DFT results

Q: What does RPBE give for intergranular diffusion of Nb along the Σ5 (210)[001] symmetrical tilt boundary in fcc Ir (remark: the same calculation in r2SCAN missed its lab check; may depend on the cell's width)?
A: The activation energy including any defect formation (along [1-20]) is 2.86 eV, the activation energy in the easiest direction minus the bulk's is -1.33 eV and the activation energy in the easiest direction minus the bulk's, plus the segregation energy is -1.51 eV.

Q: What does RPBE give for diffusive transport of Ta in a bulk bcc Mo matrix (remark: the same calculation in r2SCAN missed its lab check)?
A: The activation energy including any defect formation is 4.02 eV.

Task: estimate the r2SCAN+rVV10 result for Co diffusion in bulk Cu (remark: the same calculation in r2SCAN missed its lab check).
Answer: activation energy including any defect formation 2.11 eV

Task: estimate the PBEsol result for Ru migration in bulk Rh (remark: the same calculation in r2SCAN missed its lab check; not relaxed in its magnetic state).
Answer: activation energy including any defect formation 4.44 eV

Task: estimate the RPBE result for Mo diffusion along the (10-11)[1-210] symmetric tilt grain boundary in hcp Ru (remark: the same calculation in r2SCAN missed its lab check).
Answer: activation energy including any defect formation (along [1-210]) 3.64 eV, activation energy including any defect formation (along [10-1-2]) 4.29 eV, activation energy in the easiest direction minus the bulk's -1.26 eV and activation energy in the easiest direction minus the bulk's, plus the segregation energy -1.47 eV

Task: estimate the r2SCAN result for in-plane Si diffusion in the Σ5 (310)/[001] symmetric tilt GB of BCC W (remark: this method missed its lab check).
Answer: activation energy including any defect formation (along [001]) 2.70 eV, activation energy including any defect formation (along [1-30]) 2.70 eV, activation energy in the easiest direction minus the bulk's -2.55 eV and activation energy in the easiest direction minus the bulk's, plus the segregation energy -3.69 eV